1. Sr4V3O10 [I4/mmm], (001) surface, ending in O over Sr: r2SCAN site-projected magnetic moment of the outermost V atoms 0.82 Bohr magnetons
2. V₀.₂₅Mg₀.₇₅B₂ [P6/mmm], substitutionally disordered alloy: r2SCAN ΔE_f -0.30 eV per atom
3. orthorhombic perovskite SrHfO₃ [Pnma], (010) slab, O-terminated, with Hf beneath, from the bulk band edges: HSE06 CBM depth below vacuum 0.84 eV
4. SrMo0.25Cr0.75O4 [I41/a], random alloy: r2SCAN ΔE_f -2.59 eV per atom
5. Ca5Si3 [I4/mcm], (112) surface, ending in half a plane of Ca over Ca: r2SCAN mean of the two principal surface stresses (tension positive) 0.7 N/m
6. 4H-AlN [P63mc], Mg on Al's site, site 2a at 0 0 0: r²SCAN with HSE06 band edges (remark: further charges may be stable) E_ZPL (electron capture, initial charge 0) 4.14 eV, E_rel (e⁻ capture at q = 0) 0.63 eV, average phonon energy for electron capture in charge state 0 80 meV, lower-bound estimate of the Huang–Rhys parameter S for electron trapping in charge state 0 8.0, classical electron capture barrier for charge state 0 4.85 eV, free-to-bound emission peak (radiative electron capture, initial q = 0) 3.51 eV
7. orthorhombic CsPbBr3 [Pnma], (100) surface, ending in Br over Cs, from the bulk band edges: HSE06 CBM depth below vacuum 2.94 eV
8. Ba2MgAs2 [Cmc21], O on As's site, site 4a at 0 0.17 0.71, in the growth that favours it most: r²SCAN+rVV10 with HSE06 band edges formation energy (charge +1, Fermi level at VBM) 0.94 eV, formation energy (charge 0, Fermi level at VBM) 2.20 eV, formation energy (charge -1, Fermi level at VBM) 3.85 eV, formation energy (charge -2, Fermi level at VBM) 5.47 eV
9. Zn₄BeS₅ [I-4m2], Al substituting for Be (Al_Be), in the growth that favours it most: r²SCAN with HSE06 band edges (remark: further charges may be stable) E_form (E_F at midgap) -0.22 eV
10. MgCN₂ [R-3m], native Mg interstitial (Mgᵢ): r²SCAN with HSE06 band edges unpaired electron count at charge +2 0.00, unpaired electron count at charge +1 1, unpaired electron count at charge 0 0.00
11. CuBS₀.₇₅Se₁.₂₅ [I-42d], substitutionally disordered alloy: HSE06 calculated band gap 2.41 eV
12. Sr2Sb [I4/mmm], neutral Sr vacancy, site 4c at 0 0.5 0, Sr-rich: r²SCAN+rVV10 defect formation energy without geometry optimisation 1.23 eV
13. GaN, P substituting for N paired with Li at an interstitial site (P_N–Liᵢ): HSE06 E_bind (positive = bound) for Fermi level at the valence band maximum 0.09 eV, E_bind (positive = bound) for Fermi level in the middle of the gap 0.25 eV, E_bind (positive = bound) for Fermi level at the conduction band minimum 0.25 eV, E_bind (positive = bound) for neutral pair from neutral constituents 0.25 eV
14. Cu2SiSeS2 [Imm2], self-trapped hole: r2SCAN (remark: no self-trapped carrier was found) trapping energy 0.00 eV
15. Ba₃Zn₄Si₂ [C2/m], (100) slab, Ba-terminated, with Zn and Si beneath and, on the other side, Zn-terminated, with Si beneath: r2SCAN average surface formation energy 0.71 J m-2, azimuthally averaged mean surface stress (tensile > 0) 0.1 N/m
16. Sr₂Ta₂O₇ [Cmcm], (110) slab, SrO-terminated, with O beneath: r2SCAN energy of occupied surface states above the valence band maximum 0.53 eV, mean of the two principal surface stresses (tension positive) 1.5 N/m
17. C₄H₁₄Br₄N₂Pb [P-1], (-111) slab, Br-terminated, with HBr, 4 H, H₂Br, H, C, HBr, N and C₂NH₃ beneath, from the bulk band edges: HSE06 IP 6.32 eV
18. Rh₃Te₄ [C2/m], (20-1) slab, Te-terminated, with Rh, Te and Rh beneath: r2SCAN mean of the two principal surface stresses (tension positive) 1.2 N/m
19. antifluorite Mg₂Ge, Ge vacancy (V_Ge): HSE06 (remark: further charges may be stable) ε(+2/+1) − E_v 0.48 eV, E_c − ε(+2/+1) 0.04 eV, ε(+1/0) − E_v 0.51 eV, E_c − ε(+1/0) 0.00 eV
20. BaPdIn₂Sn [I4mm], (001) slab, Ba-terminated, with Sn beneath: r2SCAN work function φ 2.18 eV
21. GdPtP [P-6m2], neutral Gd vacancy (V_Gd), Gd-rich: r2SCAN E_form 4.61 eV
22. antifluorite Li₂O, native O interstitial (Oᵢ), in the growth that favours it most: r²SCAN with HSE06 band edges formation energy (charge +1, Fermi level at VBM) 1.61 eV, formation energy (charge 0, Fermi level at VBM) 2.50 eV, formation energy (charge -1, Fermi level at VBM) 5.88 eV, formation energy (charge -2, Fermi level at VBM) 9.69 eV
23. Ba6Fe8S15 [I4/m], (110) surface, ending in Ba2S over S, from the bulk band edges: r2SCAN CBM depth below vacuum 2.33 eV
24. Ca₂GeB₂O₇ [P-42₁m], (201) slab, O-terminated, with O, O and B beneath, from the bulk band edges: HSE06 IP 7.56 eV
25. ferroelectric orthorhombic HfO₂, Sr substituting for Hf paired with Y substituting for Hf (Sr_Hf–Y_Hf): HSE06 defect magnetic moment μ in the q = 0 state 1 Bohr magnetons, defect magnetic moment μ in the q = -1 state 0 Bohr magnetons, defect magnetic moment μ in the q = -3 state 0 Bohr magnetons
26. 4H-SiC [P6₃mc], H at an interstitial site paired with O at an interstitial site (Hᵢ–Oᵢ): HSE06 ε(+1/−1) − E_v 2.42 eV, E_c − ε(+1/−1) 0.72 eV
27. GaAs, Cu substituting for Ga paired with Te substituting for As (Cu_Ga–Te_As): HSE06 defect magnetic moment μ in the q = 0 state 1 Bohr magnetons, defect magnetic moment μ in the q = -1 state 0 Bohr magnetons
28. GdAl [Pbcm], (100) slab, Gd-terminated, with Al beneath: r2SCAN surface energy 1.27 J m-2
29. SnSiSe₃ [P2₁/c], Se on the Si site (Se_Si), in the growth that favours it most: r²SCAN+rVV10 with HSE06 band edges (remark: further charges may be stable) E_form (E_F at midgap) 2.18 eV
30. WMoS4 [P-3m1], Yb on W's site: r²SCAN+rVV10 with HSE06 band edges (remark: further charges may be stable) ε(0/−1) − E_v 0.30 eV, E_c − ε(0/−1) 1.05 eV, ε(−1/−2) − E_v 0.83 eV, E_c − ε(−1/−2) 0.51 eV
31. Ga₂GeS [I-42d], (101) slab, terminated by a half layer of Ga, with S, Ga and Ge beneath: r2SCAN surface energy 0.83 J m-2
32. TmFe₂O₄ [R-3m], (10-14) slab, O-terminated, with FeO beneath: r2SCAN mean of the two principal surface stresses (tension positive) 0.0 N/m